DFT (PBE) run on InGaAl2P4 in R3m, (11-20) surface, 3.9 Å film finished: electron affinity (EA) = 3.9 eV
PBE+D3(BJ) run on monoclinic ordered MoSe₀.₅S₁.₅ in Cm, monoclinic, freestanding sheet, 1L finished: electron affinity (EA) = 4.0 eV
DFT (PBEsol) run on orthorhombic titanium orthosilicate in Cmmm, orthorhombic, (100) face, 6.3 Å thick finished: electron affinity (EA) = 4.8 eV
r2SCAN+rVV10 run on orthorhombic boron nitride in Fmm2, orthorhombic, freestanding sheet, 2-layer finished: electron affinity (EA) = 1.3 eV; vs expt.: BN (cubic, F-43m): electron affinity = -0.3 eV
PBE+D3(BJ) run on CuPt-ordered InAlP2 in R3m, (11-20) surface, 4.0 Å film finished: electron affinity (EA) = 3.7 eV
DFT (PBE) run on orthorhombic ordered Ge₀.₂₅Si₀.₇₅ in Pmn2₁, orthorhombic, (100) face, 3.9 Å film with H-terminated surfaces finished: electron affinity (EA) = 2.8 eV
HSE06@PBE run on Sb4Se3Te3 in Cm, sheet, 1 layer (remark: doubtful) finished: electron affinity (EA) = 4.4 eV
DFT (PBE) run on AgBiS in Pnma, (010) surface, 4.4 Å film finished: electron affinity (EA) = 4.6 eV
HSE06@PBE run on K2PtS2 in Immm, (010) surface, 6.9 Å film finished: electron affinity (EA) = 2.2 eV
DFT (PBE) run on zinc-blende gallium monoarsenide, (110) face, 16.3 Å thick finished: electron affinity (EA) = 4.2 eV; vs expt.: electron affinity = 4.07 eV (single crystal, (110) face, photoelectric threshold minus gap)
HSE06 hybrid DFT run on trigonal PtK₂Si₂ in P3̄m1, trigonal, (112̄0) face, 5.7 Å thick finished: electron affinity (EA) = 2.4 eV
LAK run on tetragonal ordered Sc₀.₅Al₀.₅N in I4₁/amd, tetragonal, (001) face, 4.2 Å thick finished: electron affinity (EA) = 2.4 eV
DFT (PBE) run on TiWO5 in Pmn21, (100) surface, 9.5 Å film finished: electron affinity (EA) = 5.4 eV
DFT (PBE) run on rhombohedral ordered Si₀.₅Ge₀.₂₅Sn₀.₂₅ in R3m, rhombohedral, (112̄0) face, 4.1 Å film with H-terminated surfaces finished: electron affinity (EA) = 3.0 eV
DFT (PBE) run on scheelite-type KO₄I, (001) face, 6.5 Å thick finished: electron affinity (EA) = 5.2 eV
HSE06 hybrid DFT run on MoPBr, sheet (remark: doubtful) finished: electron affinity (EA) = 2.9 eV